Within DFT (r2SCAN), LaScSe2 (space group R-3m) is found to have a N(EF) of 0.56 per eV per atom.
Within hybrid DFT (HSE06), K3 Na1 O8 W2 (space group #15) is found to have a calculated minimum direct band gap of 6.55 eV, a calculated fundamental gap including spin–orbit effects of 6.55 eV and a calculated lowest direct bandgap including spin-orbit interaction of 6.55 eV.
Within DFT (r2SCAN), In4Ga3Sn2 (space group C2/c) is found to have a Ga 4p electron count per atom (filled states) of 1.9, a normalized first moment of the occupied Ga 4p projected density of states about EF of -3.95 eV, a Sn 5s electron count per atom (filled states) of 1.4, a normalized first moment of the occupied Sn 5s projected density of states about EF of -6.80 eV, a Sn 5p electron count per atom (filled states) of 2.4 and a normalized first moment of the occupied Sn 5p projected density of states about EF of -3.17 eV.
Cu4 Ni1 (space group #166) was studied in DFT (r2SCAN), where its formation enthalpy equals 0.01 eV/atom.